Within r²SCAN+rVV10, Fe7Al2 (P-3m1) is found to have a mean density of states in a window of roughly ±0.2 eV centred on EF of 0.499 states/eV per atom, a spin polarization near the Fermi level of -40.91 % and a largest single-site spin moment (m_max) of 2.603 Bohr magnetons.